crystal  functional  ΔE vs. initial structure [eV]
Ru: the Ru(0001) surface with 1 N, 1 O, 1 Ru and 1 H added, structure 5f19ea  r2SCAN  -0.16
SiC: 4H-SiC with 2 N and 1 H added, and 3 C removed, in charge state +1, structure 0aa223  Ours   (PBEsol)  -2.24
HfO2: monoclinic HfO2 with 2 F and 1 Ti added, and 1 Hf and 1 O removed, structure a39395  r2SCAN  -1.02
Si: the Si(001) surface with 1 Ge, 4 O and 1 H added, and 1 Si removed, structure 976f8a  Ours   (PBEsol)  -4.42
Al2O3: α-Al2O3 with 1 C and 1 H added, and 1 Al and 2 O removed, in charge state +2, structure 6e2123  r2SCAN  -1.63
GaAs: GaAs with 1 As, 1 Zn and 1 H added, and 2 Ga removed, in charge state −2, structure 293294  r2SCAN  -1.15
BN: monolayer hexagonal BN with 3 Si added, structure adcbe6  r2SCAN  -0.81
GaN: GaN with 2 C added and 1 N removed, structure 226abb  Ours   (PBEsol)  0.69
SiO2: α-quartz with 3 C added, structure 3d9252  Ours   (PBEsol)  -0.60
MoSe2: monolayer MoSe2 with 1 Mo, 1 Ti and 1 H added, structure db06d0  Ours   (PBEsol)  -0.81
MgO: MgO with 1 B and 2 H added, and 1 Mg removed, in charge state +1, structure 4b32b8  Ours   (PBEsol)  -1.81
Cu: the Cu(111) surface with 2 C and 2 O added, and 1 Cu removed, structure 05a238  Ours   (PBEsol)  -0.39
ZrO2: monoclinic ZrO2 with 1 Nb added, and 1 O and 1 Zr removed, in charge state +1, structure 483c89  Ours   (PBEsol)  -0.25
MoS2: monolayer MoS2 with 2 C and 1 O added, and 2 S removed, structure 7753af  Ours   (PBEsol)  -1.07
InAs: InAs with 4 As added, in charge state +1, structure 9d4eb1  r2SCAN  -1.11